- ordered Mg<sub>0.2</sub>Zn<sub>0.8</sub>O in Imm2, Fe<sub>Zn</sub> (site 2 of 2), 25% Fe-doped: LDA+U net spin moment of the cell 4.053 μB, largest spin moment on one atom 3.668 μB
- ordered Ge<sub>0.75</sub>Si<sub>0.25</sub>O<sub>2</sub> in Cmmm, Bi<sub>Ge</sub> (site 1 of 2), sublattice concentration 1/6: optB88-vdW (remark: doubtful) net spin moment of the cell 0.241 μB, largest spin moment on one atom 0.049 μB